Compound	Symmetry	Functional	Density ρ [g/cm³]	ΔE vs. competing phases [meV per atom]	Cohesive energy (E<sub>coh</sub>) [eV atom⁻¹]	Density of states at the Fermi energy [per eV per atom]
GaMnSi	No. 129	PBE	5.98	128	3.89	0.57
Y2Te3	Immm	r2SCAN	5.83	93	4.61	0.02